First-principles data

With DFT (r2SCAN), we obtain for Cl substituting for Al at the Σ5 (210)[001] symmetric tilt grain boundary in CsCl-type NiAl (1.36 solute atoms per nm²) (remark: not checked against measurements) a segregation energy from the same sort of site in bulk NiAl (negative if bound) (most stable site) of -2.09 eV.